We ran HSE06 on orthorhombic dirubidium selenide in Pnma and found that its calculated band gap E_g is 2.64 eV.
We ran DD-r²SCANH with spin-orbit coupling on tetragonal silver scandium sulfide (AgScS₂) in P4̄2₁m and found that its calculated band gap E_g is 1.61 eV.